DFT results

At the r2SCAN level, monoclinic FeCoNiCuSr2N4 [No. 3] shows a maximum atomic magnetic moment μ_max of 2.99 μB, a magnetisation μ0M of 0.09 T, a magnitude of the spin polarisation P at the Fermi energy of 73 % and an energy of the lowest non-ferromagnetic order relative to the ferromagnetic state of -167 meV per magnetic atom.